DFT results

## kesterite SnZnAg₂Te₄, temperature: 120
Boltzmann equation in the hybrid HSE06 results
mean lattice thermal conductivity at 120 K by the Boltzmann equation in HSE06: 5.76 W/(m K)
lattice thermal conductivity in its worst direction at 120 K by the Boltzmann equation in HSE06: 5.55 W/(m K)
ratio of the best direction's lattice thermal conductivity to the worst's at 120 K by the Boltzmann equation in HSE06: 1.06
mean width of the phonons, as a share of their frequency, at 120 K by the Boltzmann equation in HSE06: 1.07 %
share of the lattice thermal conductivity that is tunnelling between modes at 120 K by the Boltzmann equation in HSE06: 0.67 %